DFT results

Crystal; Symmetry; System; Functional; Lowest optical phonon at the zone centre (negative if imaginary) [cm⁻¹]
α-cuprous aluminum tetrachloride; -; -; DFT-r2SCAN; 33.73
O6 V3 Y1; R3, rhombohedral; -; PET-OMat-S (machine-learned potential); 159.5
N2 Sc1 Y1; P4/mmm, tetragonal; -; DFT (LDA); -153.2
B1 zinc oxide; -; -1% biaxial strain in the (001) plane; DFT (LDA); 195.6